[PBEsol on HSE06 geometries] hexagonal gallium nitride, In-Li pair (In_Ga–Li_Ga), charge -1, spin 1/2, about Cs symmetry, nucleus: N with 4 Ga at 1.95 to 1.96 Å, 2.98 Å from the atom with the most spin, mean of 2 alike: ¹⁴N Fermi contact hyperfine constant = 2.81 MHz, dipolar hyperfine coupling T of ¹⁴N (A∥ = A_iso + 2T) = 2.64 MHz, CQ(¹⁴N) = 0.22 MHz, Voronoi spin population of the atom = 0.049 electrons
[DD-PBE0 on HSE06 geometries] wurtzite aluminum nitride [No. 186], K substituting for Al (K_Al), charge -1, spin 1/2, about Cs symmetry, nucleus: N with 3 Al at 1.88 to 1.91 Å and 1 K at 2.29 Å, with the most spin: ¹⁴N Fermi contact hyperfine constant = 23.8 MHz, dipolar hyperfine coupling T of ¹⁴N (A∥ = A_iso + 2T) = 37.9 MHz, CQ(¹⁴N) = 5.08 MHz, Voronoi spin population of the atom = 0.790 electrons
[r2SCAN on HSE06 geometries] hexagonal boron nitride, Be-Si pair (Be_B–Si_B), at the measured lattice, charge -1, spin 1/2, about C1 symmetry, nucleus: N with 2 B at 1.41 to 1.44 Å and 1 Si at 1.70 Å, 1.7 Å from the atom with the most spin (remark: this charge is never the stable one; in a test radical the isotropic part was over 25% off the all-electron value): ¹⁴N Fermi contact hyperfine constant = 21.2 MHz, dipolar hyperfine coupling T of ¹⁴N (A∥ = A_iso + 2T) = 3.01 MHz